First-principles data

r2SCAN meta-GGA gives ScNiCuSn (#216) a N(E) within ~0.4 eV of E$_F$ of 0.385 states/eV per atom.

GGA-PBEsol gives the Cd$_{Ga}$ defect in Sc$_5$Ru$_4$Ga (#123) (1 in 4) a N(E) within ~0.4 eV of E$_F$ of 0.704 states/eV per atom.

r²SCAN+rVV10 gives Ba$_3$NiO$_5$ (#140) a N(E) within ~0.4 eV of E$_F$ of 0.443 states/eV per atom, a spin polarisation near the Fermi level of -65.01 % and a highest spin moment of any atom of 1.979 μ_B.

HSE06 hybrid DFT predicts that the Si$_{P}$ defect in BaScP$_2$O$_8$ (#164) (1 in 6) has a N(E) within ~0.4 eV of E$_F$ of 0.580 states/eV per atom.

GGA-PBEsol predicts that the C$_{N}$ defect (next to 6 V) in ZrTi$_2$V$_2$N$_5$ (#166) (1 in 20) has a N(E) within ~0.4 eV of E$_F$ of 0.535 states/eV per atom.

rev-vdW-DF2 gives a neutral Zn vacancy in BaZnAl3 (I4mm) (45-atom cell) a N(E) within ~0.4 eV of E$_F$ of 0.370 states/eV per atom.

WC predicts that Y5ZrSb6 (C2/m) has a N(E) within ~0.4 eV of E$_F$ of 0.304 states/eV per atom.

GGA-PBEsol gives the neutral V$_{Mg}$ defect (site 4 of 4) in Mg$_9$In$_2$Sn (#123) (24-atom cell) a N(E) within ~0.4 eV of E$_F$ of 0.416 states/eV per atom.

r2SCAN meta-GGA gives the neutral Mg$_{Sr}$ defect (site 1 of 2) in Sr$_3$Mg$_3$Ga$_8$ (#12) (28-atom cell) a N(E) within ~0.4 eV of E$_F$ of 0.299 states/eV per atom.

GGA-PBEsol predicts that Fe substituting for Mo (next to 7 Mo, 6 Nb and 1 V) in NbVMo3 (C2/c) (1 in 18) has a N(E) within ~0.4 eV of E$_F$ of 0.639 states/eV per atom.

r2SCAN meta-GGA gives the Ge$_{Ga}$ defect in Y$_2$Ir$_3$Ga (#166) (1 in 4) a N(E) within ~0.4 eV of E$_F$ of 0.578 states/eV per atom.

r2SCAN meta-GGA predicts that the Zn$_{Mg}$ defect (site 3 of 5) in Mg$_{15}$Sc (#187) (1 in 45) has a N(E) within ~0.4 eV of E$_F$ of 0.452 states/eV per atom.